DFT results

* ZnTaO3 (P-1): r2SCAN net moment 0.00 μB per atom